Simulation summary

Task: estimate the DFT (r2SCAN) result for Hf<sub>5</sub>Sc<sub>3</sub>P<sub>8</sub> (R-3m).
Answer: interband ε2 (0.5 eV) 27, interband ε2 (0.75 eV) 10, interband ε2 (1 eV) 6.8, interband ε2 (1.25 eV) 6.1, interband ε2 (1.5 eV) 6.0 and interband ε2 (2 eV) 7.1

Task: estimate the DFT (r2SCAN) result for PtRhAs (F-43m).
Answer: interband ε2 (0.5 eV) 14, interband ε2 (0.75 eV) 25, interband ε2 (1 eV) 34, interband ε2 (1.25 eV) 30, interband ε2 (1.5 eV) 25 and interband ε2 (2 eV) 22

Task: estimate the DFT (r2SCAN) result for Rh<sub>5</sub>Ba<sub>2</sub>B<sub>4</sub> (Fmmm).
Answer: interband ε2 (3 eV) 11 and interband ε2 (5 eV) 8.0

Task: estimate the DFT (r2SCAN) result for Fe<sub>6</sub>CN (R-3).
Answer: interband ε2 (3 eV) 16 and interband ε2 (5 eV) 8.7

Task: estimate the DFT (r2SCAN) result for ZnIr<sub>2</sub>Sc<sub>2</sub> (C2/c).
Answer: interband ε2 (3 eV) 17 and interband ε2 (5 eV) 9.0

Task: estimate the DFT (r2SCAN) result for SrAu6Si (R-3m).
Answer: interband ε2 (0.5 eV) 28, interband ε2 (0.75 eV) 34, interband ε2 (1 eV) 27, interband ε2 (1.25 eV) 24, interband ε2 (1.5 eV) 22 and interband ε2 (2 eV) 24

Task: estimate the DFT (r2SCAN) result for InIr<sub>2</sub>Mg<sub>3</sub>La<sub>3</sub> (P-62m).
Answer: interband ε2 (3 eV) 14 and interband ε2 (5 eV) 6.6

Q: What does DFT (r2SCAN) give for Ga<sub>6</sub>YLa<sub>5</sub> (Cmmm)?
A: The interband ε2 (3 eV) is 11 and the interband ε2 (5 eV) is 5.8.